DFT results

Formula	Symmetry	Method	Result
Rb4(O2)3	Fdd2	r2SCAN	⟨V_Bader⟩(Rb) 25.8 Å^3; ⟨V_Bader⟩(O) 16.1 Å^3
Sr2In3Ga	Cm	r2SCAN	⟨V_Bader⟩(Sr) 21.4 Å^3; ⟨V_Bader⟩(In) 32.9 Å^3; ⟨V_Bader⟩(Ga) 28.4 Å^3